Calculated properties

Formula & Space group & Theory & Conduction-band effective mass [m_e] \\
\hline
Na$_{2}$AcBiSe$_{4}$ & #10 & SOGGA11 & 0.33 \\